Simulation summary

| Crystal | Symmetry | System | Method | Remark | Result |
|---|---|---|---|---|---|
| amorphous Si3N4 with 4.3 NH2 and 4.3 NH per nm² | - | reaction NH2* + H2O2 → OOH* + NH3 (surface group's replacement), 1.16 nm² cell | r2SCAN+rVV10 | its edge-sharing tetrahedra may be unusually reactive; one patch of a glass that a learned potential made | length of the new Si-O bond in the product 1.69 Å |
| hydroxylated α-Al2O3(0001), with 15.3 bridging OH per nm² | - | reaction O-H* + PCl3 → O-PCl2* + HCl (first ligand exchange), 1.37 nm² cell | transition-state theory on HSE06-D3(BJ)//r2SCAN+rVV10 | r2SCAN+rVV10 missed its lab check on barriers | log10 of the rate constant of crossing the barrier in s⁻¹ (from the adsorbed state, 300 °C) 5.9; log10 of the rate constant of crossing the barrier in s⁻¹ (from the adsorbed state, 400 °C) 6.9 |
| substitutional Pd impurity at a lattice site 1.4 Å beneath the (100) surface of Mo | - | - | RPBE on rescaled rev-vdW-DF2 geometries | the same calculation in rev-vdW-DF2 missed its lab check on pure metals | substitution energy (Pd taken from solid Pd, Mo returned to solid Mo) 0.65 eV; segregation energy (from the like site 4.6 Å deep, negative if this site is favored) -0.19 eV |
| IrO2 | P42/mnm | N trapped at a vacancy of O | RPBE on rescaled r2SCAN geometries | not checked against measurements | log10 of the vacancies per host atom needed to trap half of the N (100 °C) -71.6; log10 of the vacancies per host atom needed to trap half of the N (400 °C) -39.6; log10 of the vacancies per host atom needed to trap half of the N (800 °C) -24.8 |
| [CuI2(H2O)]⁻(aq) | - | distorted trigonal planar, singlet | ωB97M-V/SMD//B3LYP-D4 with no outer waters | - | intrinsic atomic orbital charge on Cu 0.52 e; mean intrinsic atomic orbital charge per I ligand -0.78 e; intrinsic atomic orbital charge on the water ligand 0.03 e; intrinsic atomic orbital charge on the most positive H 0.421 e |
| ligand exchange Nb(N(CH3)2)5 + Si2H6 → NbH(N(CH3)2)4 + CH3N(CH3)SiH2SiH3 in the gas phase | - | - | ωB97X-D3(BJ) | - | Nb-H distance (new bond in the first product) 1.74 Å; Nb-H Mayer bond order (new bond in the first product) 0.91; Hirshfeld charge on the Nb in the first product 0.76 e; Si-N distance (new bond in the second product) 1.72 Å; Si-N Mayer bond order (new bond in the second product) 1.12; Hirshfeld charge on the Si at the reaction site in the second product 0.26 e |
| gas-phase oxygen atom transfer reaction RuCl4 + N2O → RuOCl4 + N2 | - | - | PW6B95-D3(BJ)//ωB97X-D3(BJ) | the same calculation in ωB97M-V missed its lab check on transition metals' reaction enthalpies; a ground state's spin is unsure | reaction enthalpy at 298 K -107.5 kJ/mol |
| Mo(CO)6/monoclinic HfO2(001) adsorption system, bare surface | - | molecular adsorbate, areal density 0.95 nm⁻² | r2SCAN+rVV10 | the surface is metastable, as it has a lower form; a bond of the surface opens | shortest bond from adsorbate O to surface Hf 2.08 Å; shortest bond from adsorbate C to surface O 1.27 Å; largest change in C-O bond length on adsorption 0.228 Å; largest change in Mo-C bond length on adsorption 0.133 Å |
| substitutional Pd at a top-layer Si site of the Si-terminated PtSi(011) surface | - | axis convention b < a < c | BEEF-vdW on rescaled rev-vdW-DF2 geometries | the same calculation in rev-vdW-DF2 missed its lab check on pure metals | substitution energy (Pd taken from solid Pd, Si returned to solid Si) 0.49 eV; segregation energy (from the like site 5.1 Å deep, negative if this site is favored) -0.34 eV |
| one rhenium atom on an unsupported 1T-PtS2 monolayer with two sulfur vacancies, one on each side, at the closest possible distance | - | - | HSE06+rVV10 on r2SCAN+rVV10 geometries | the same calculation in r2SCAN+rVV10 missed its lab check; may not be converged; the empty opening is metastable | energy relative to the free atom (at the transition state for passing through) -4.30 eV |
| InGaZnO4 in a low-density amorphous state at 4.75 g/cm³ | - | O atom (bonded to 2 Ga and 1 Zn; 2.80 Å from the defect) at an O vacancy holding two H (charge 0; as two H on metals; the missing O was bonded to 1 In and 3 Zn; nearest metals Zn at 1.8 Å, In at 1.9 Å, Zn at 2.0 Å, Zn at 3.2 Å and Zn at 3.2 Å) | r2SCAN | not checked against measurements; a learned potential made the glass; includes a lasting rearrangement of the glass; with the core hole its sign may differ | initial-state O 1s binding-energy shift (relative to its element's mean in the defect-free film) 0.26 eV; initial-state O 1s binding-energy shift (relative to the same atom without the defect) 0.31 eV |
| wurtzite AlN with Ga on 16.7% of the cation sites and La on 16.7% of the cation sites | - | stress-free, one quasi-random Al32Ga8La8N48 cell, uniform polarization reversal through the layered hexagonal structure | LDA | not checked against measurements | switching barrier 302.0 meV per formula unit; energy of the reversed state relative to the start, with the dopants left in place 5.7 meV per formula unit; spontaneous polarization (half the charge switched along c) 123.0 μC/cm² |
| the aqueous cleavage of the Si-C bond of Si(OSiH3)2(OH)-CH3 (a cluster model of a low-k organosilicate) by water (helped by ethylenediamine) | - | 3 further explicit waters, etchant at 1 mol/L, associative path | ωB97M-V/SMD//B3LYP-D4 | this method missed its lab check | electronic energy of the reactant complex relative to the separated reactants -59.1 kJ/mol; electronic energy of the first transition state relative to the separated reactants (Si-O forms and H transfer) -2.7 kJ/mol; electronic energy of the intermediate relative to the separated reactants (adduct) -33.0 kJ/mol; electronic energy of the second transition state relative to the separated reactants (Si-C breaks and H transfer) 87.2 kJ/mol; electronic energy of the product complex relative to the separated reactants -141.8 kJ/mol |
| Ga3AlP4 | P-43m | Pb on Ga's site, an ordered alloy | r2SCAN | - | Bader charge of the Pb atom (defect charge +1) 0.75 e; Bader charge of the Pb atom (defect charge 0) 0.69 e; Bader charge of the Pb atom (defect charge -1) 0.65 e |
| hydroxylated MgO(111), with 13.1 bridging OH per nm² | - | recoil ejection of H from the surface, momentum imparted along the outward normal to the topmost atom, H, held to the surface by 1 H-O bond, 0.91 nm² surface cell at 0 K | r2SCAN+rVV10 on r2SCAN geometries | not checked against measurements | frozen-atom removal energy (to take neutral H far away with every atom frozen) 5.37 eV |
| non-crystalline Co50Ta50 | - | melt-quenched, collinear ferromagnetic initialisation | PBEsol | a learned potential made the glass | shortest distance from Co to the nearest Co 2.21 Å; shortest distance from Co to the nearest Ta 2.22 Å; shortest distance from Ta to the nearest Ta 2.61 Å |